When the reaction MoBr4* → MoBr3* + Br* on Mo(110) precovered with 10.7 O per nm² (1.12 nm² cell) is calculated with optB88-vdW//rev-vdW-DF2 (remark: the same calculation in rev-vdW-DF2 missed its lab check on clean surfaces' barriers; a bond is so stretched that an adsorbate may be little more than its pieces; the layer rearranges into a higher form than its reference, and a lower one may exist; it may split as it lands; the layer has a lower arrangement that the search missed), the activation barrier from the adsorbed reactant is 0.05 eV.

When Rh(CH2CHCH2)3* dissociation to Rh(CH2CHCH2)2(CH2CHCH)* + H* on O/Rh(111) with 10.2 O atoms/nm² (in-plane cell area 1.57 nm²) is calculated with RPBE//rev-vdW-DF2 (remark: an adsorbed state may be short-lived; the reactant is unbound in this method, so this means little), the activation barrier from the adsorbed reactant is 0.96 eV.